Simulation summary

PET-OMat-S+D3(BJ) (machine-learned potential) run on Ga2Al2BP5 (space group R3m), +1.5% biaxial strain in the (10-10) plane finished: energy relative to the unstrained structure = 5.021 meV atom⁻¹, ⟨σ∥⟩ (tension positive) = 2.889 GPa
PET-MAD-S 1.6 (machine-learned potential) run on ZrNbSb (space group I4/mmm), -1% biaxial strain in the (100) plane finished: energy relative to the unstrained structure = 1.108 meV atom⁻¹, ⟨σ∥⟩ (tension positive) = -0.751 GPa
MACE-MPA-0 (machine-learned potential) run on B2 CoFe (space group Pm-3m), +2.4% biaxial strain in the (110) plane finished: energy relative to the unstrained structure = 16.63 meV atom⁻¹, ⟨σ∥⟩ (tension positive) = 9.080 GPa
r2SCAN+D3(BJ) run on InS (space group R3m), -2.4% biaxial strain in the (0001) plane finished: energy relative to the unstrained structure = 10.35 meV atom⁻¹, ⟨σ∥⟩ (tension positive) = -2.666 GPa